Computed values

According to optB88-vdW//r2SCAN+rVV10, the reaction HfCp(NMe2)3 → C11H22HfN3* + H* (by C-H scission; HfCp(NMe2)3 = (cyclopentadienyl)tris(dimethylamido)hafnium) at a full inhibitor layer of butyl(dimethylamino)dimethylsilane (bound by SiMe2(nBu)(NMe2) → SiC8H20N* + ½ H2; 2.0 per nm²), less one molecule per cell, on pristine W(110) (supercell area of 1.48 nm²) (remark: not checked against measurements) has a reaction energy with the products still adsorbed, referenced to the separated reactants of -1.83 eV.
According to HSE06-D3(BJ)//r2SCAN+rVV10, the etch step (*O)2SiF2 + Cl2(g) → (*O)SiClF2 + *OCl (Cl2 breaking the Si-O back bond) on α-quartz SiO2(0001) with 9.7 geminal silanols per nm² (1.44 nm² cell) (remark: not checked against measurements; a ligand bridges two atoms, which the equation doesn't show) has an energy of reaction (infinitely separated reactants to product) of 2.15 eV.
According to rev-vdW-DF2, the dissociation AlF* → Al* + F* on Al/Co-terminated CoAl(110) (remark: this method puts whole depositions too far uphill) has a reaction energy for separately adsorbed reactants and products of 1.36 eV.
According to r2SCAN+rVV10//rev-vdW-DF2, the reaction N2* → 2 N* on N/Ti-terminated TiN(100) (remark: not checked against measurements) has a reaction energy for separately adsorbed reactants and products of 2.42 eV.
According to optB88-vdW//rev-vdW-DF2, the reaction Ru(Cp)* → Ru* + (Cp)* on Ru(0001) (remark: this method puts whole depositions too far uphill) has a reaction energy for separately adsorbed reactants and products of 0.06 eV.
At the r2SCAN+rVV10//rev-vdW-DF2 level, Mo(110): Si₂* → 2 Si* (remark: not checked against measurements) shows a reaction energy for separately adsorbed reactants and products of 0.09 eV.
According to r2SCAN+rVV10//rev-vdW-DF2, the reaction IrO(EtCp)* → IrO* + (EtCp)* on Ir(211) (remark: this method puts whole depositions too far uphill) has a reaction energy for separately adsorbed reactants and products of -0.99 eV.
According to optB88-vdW//rev-vdW-DF2, CH₂CH* dissociation into CH₂* and CH* on Rh(211) (remark: not checked against measurements) has a reaction energy for separately adsorbed reactants and products of -0.12 eV.
According to RPBE//r2SCAN+rVV10, the reaction GeH2* → GeH* + H* (decomposition of an adsorbed fragment; the group's H moves to a surface Si atom that is bonded to its site) bridging neighbouring atoms of two dimers in one row (Si and Si) on otherwise uncovered silicon (001) surface with 2×1 periodicity (surface supercell of 2.36 nm²) (remark: not checked against measurements; a state with two lone dangling bonds may have a lower, spin-polarized form) has a reaction energy (ΔE_rxn) of -0.26 eV.
At the r2SCAN+rVV10//rev-vdW-DF2 level, the reaction Hf(NH)Br2* → HfBr2* + NH* on Hf/N-terminated HfN(100) (remark: this method puts whole depositions too far uphill; the program warned about an electronic state) shows a reaction energy for separately adsorbed reactants and products of 1.43 eV.
At the r2SCAN on r2SCAN+rVV10 geometries level, the reaction Si-Si + H2O → Si-OH + H-Si of one molecule with one Si-Si bond in a-Si:H with C_H = 10 at.% (simulation cell: H₁₂Si₁₀₈) (for one 2.34 Å bond taken as typical, between an attacked Si with 4 Si nearest neighbours and a leaving Si with 4, at 106°, 106° and 109° to the bond) (remark: the same calculation in r2SCAN+rVV10 missed its lab check on reaction energies; a learned potential made the glass; other bonds change too; some cells of the glass have a lower form) shows a reaction energy relative to the gas-phase molecule and the pristine glass (negative = exothermic) of 1.65 eV.
At the optB88-vdW//rev-vdW-DF2 level, cleavage of hydrogen from surface-bound (CH₃)₃CNH₂, with (CH₃)₃CNH and H both staying adsorbed, on tetragonal MoSi₂(112) terminated by silicon (remark: not checked against measurements) shows a reaction energy for separately adsorbed reactants and products of -0.45 eV.
According to optB88-vdW//rev-vdW-DF2, the reaction NH₃* + Cl* → NH₂* + HCl* on Si-terminated C54-TiSi₂(111) (remark: not checked against measurements) has a reaction energy for separately adsorbed reactants and products of 0.71 eV.
At the RPBE//rev-vdW-DF2 level, the reaction Ti(N(CH3)2)2Cl2* + AlCl3* → Ti(N(CH3)2)2Cl* + AlCl4* on Al-terminated Al3Ti(110) (remark: this method puts whole depositions too far uphill) shows a reaction energy for separately adsorbed reactants and products of 0.34 eV.
According to rev-vdW-DF2//r2SCAN+rVV10, the etch step (*N)2SiF2 + HF(g) + MeOH(g) → (*N)SiF3 + *NH + CH3OH(g) (HF breaking the Si-N back bond, with MeOH as the proton's relay; once the site has reacted with 1 HF; the site also has a dative bond to *NH2) on NH₂/NH-terminated β-Si₃N₄(0001) (6.0 NH₂/nm², 6.0 NH/nm²) (in-plane cell area of 1.50 nm²) (remark: not checked against measurements) has a relative energy of the separated products (separated reactants = 0) of -0.51 eV and a ΔE_rxn from isolated reactants to adsorbed products (before desorption) of -0.99 eV.
According to RPBE//rev-vdW-DF2, the reaction hfac* → CF3CCHC(CF3)O* + O* on Al-terminated θ-CuAl2(001) (hfac: hexafluoroacetylacetonate) (remark: not checked against measurements; the surface itself rearranges) has a reaction energy for separately adsorbed reactants and products of -1.35 eV.